Computed values

formula; space group; method; Poisson's ratio (Hill average); longitudinal speed of sound in a polycrystal [km/s]; transverse speed of sound in a polycrystal [km/s]; elastic Debye temperature [K]
Sr2TiAlO6; Fm-3m; r²SCAN; 0.244; 8.043; 4.677; 685.3
PdPtZr6; Pm-3; GGA-PBEsol; 0.397; 4.410; 1.827; 228.0
IrW3; Pm-3n; GGA-PBEsol; 0.314; 5.123; 2.667; 357.5
ScZr3C; Pm-3m; GGA-PBEsol; 0.278; 6.095; 3.379; 417.9
Sc3GaO; Pm-3m; GGA-PBEsol; 0.231; 6.825; 4.037; 529.2
Ta3PtN; Pm-3m; GGA-PBEsol; 0.336; 4.937; 2.455; 335.8
In4Mo; Im-3m; HSE; 0.213; 4.610; 2.784; 311.0
Co4GaSn3; Pmmm; GGA-PBEsol; 0.393; 4.478; 1.878; 261.6